DFT results

At the MS-B86bl level, chalcopyrite MgSiP2 shows an average electron effective mass of 0.35 m_0.
According to DFT-LDA, C24H14N2O2S2 (space group P21/c, monoclinic) (remark: doubtful) has an average electron effective mass of 2.49 m_0.
According to GGA-PBEsol, InGaB2N4 (space group I-42m, tetragonal) has an average electron effective mass of 0.28 m_0.
At the r2SCAN+D3(BJ) level, GeH3F (space group P21/c) shows an average electron effective mass of 0.59 m_0.
At the r2SCAN+rVV10 level, C14H12N2Se4 (space group P-1) (at 2 GPa) shows an average electron effective mass of 0.83 m_0.
At the GGA-PBEsol level, 2H-BaNiO3 (space group P63/mmc, hexagonal) ((11-20) biaxial strain, ε = -2%) (remark: doubtful: the result may have an error that comes from the set-up or the analysis) shows an average electron effective mass of 1.22 m_0.
According to GGA-PBEsol, high-temperature La2WO6 ((001) biaxial strain, ε = -2.25%) has an average electron effective mass of 1.38 m_0.
At the HSE03 level, LiCrSe2 (space group R-3m, rhombohedral) shows an average electron effective mass of 0.74 m_0.
At the DFT-LDA level, Cs3AuGe4 (space group Pmmn, orthorhombic) (-1.5% axial strain along [010] at fixed cross-section) shows an average electron effective mass of 0.73 m_0.
At the rVV10 level, C7H4NiO2S7 (space group C2/c, monoclinic) (at 1 gigapascals) shows an average electron effective mass of 3.19 m_0.
According to BEEF-vdW, Sr2PbO4 (space group I4/mmm, tetragonal) has an average electron effective mass of 0.42 m_0.
According to TASK, Na4CdAs2 (space group R-3m, rhombohedral) has an average electron effective mass of 0.26 m_0.
According to rev-vdW-DF2, PbSnSeTe (space group P63mc, hexagonal) (remark: doubtful: the gap is so narrow that the bands may be inverted) has an average electron effective mass of 0.29 m_0.
According to HSE, MgCu2TiS4 (space group I-4, tetragonal) (remark: doubtful) has an average electron effective mass of 1.16 m_0.
At the r²SCAN level, Pb5S2SeTe2 (space group I4mm, tetragonal) (at 1 gigapascals) shows an average electron effective mass of 0.73 m_0.
At the WC level, Ge2OF2 (space group P42/nmc) shows an average electron effective mass of 1.15 m_0.
According to rev-vdW-DF2, YAl6BN8 (space group P3m1, trigonal) has an average electron effective mass of 1.56 m_0.
At the vdW-DF2 level, Na2SeS (space group P63mc) (+1.6% biaxial strain in the (10-10) plane, other dimensions held) shows an average electron effective mass of 0.36 m_0.
According to r²SCAN, Zr2N2Te (space group Immm) (remark: doubtful) has an average electron effective mass of 0.40 m_0.
At the vdW-DF-cx level, brannerite-type ZnV2O6 (remark: doubtful) shows an average electron effective mass of 1.64 m_0.
According to r2SCAN+rVV10, C10H14MgN4O8 (space group P-1, triclinic) (at 3 gigapascals) (remark: doubtful) has an average electron effective mass of 2.12 m_0.
At the DFT-LDA level, GeBi2Te4 (space group R-3m, rhombohedral) shows an average electron effective mass of 0.09 m_0.
According to r²SCAN, ScPbIO6 (space group P312) has an average electron effective mass of 0.75 m_0.
At the GGA-PBEsol level, Li2CdSiS2Se2 (space group Pm, monoclinic) shows an average electron effective mass of 0.23 m_0.
According to rev-vdW-DF2, ICl3 (space group P-1) (remark: doubtful) has an average electron effective mass of 0.57 m_0.
According to HSE06+D3, Lu2S3 (space group R-3m, rhombohedral) ((0001) biaxial strain, ε = -1%) has an average electron effective mass of 0.55 m_0.
At the r2SCAN+D3(BJ) level, C4H6 (space group C2/m, monoclinic) ((001) biaxial strain, ε = -2.25%) (remark: doubtful) shows an average electron effective mass of 0.66 m_0.
At the GGA-PBEsol level, Pb2ZrO2Se2 (space group I4/mmm) shows an average electron effective mass of 0.26 m_0.
At the r2SCAN+rVV10 level, NaInO2 (space group I-42d) shows an average electron effective mass of 0.32 m_0.
According to GGA-PBEsol, Zr4Fe2Pt2SbAs3 (space group C2, monoclinic) (ε_biax = -4.5% in the (100) plane, all other strains zero) (remark: doubtful) has an average electron effective mass of 0.49 m_0.
According to rVV10, TiSHBr (space group R3m) has an average electron effective mass of 1.47 m_0.
At the GGA-PBEsol level, Cs3VTe4 (space group I-43m, cubic) shows an average electron effective mass of 0.97 m_0.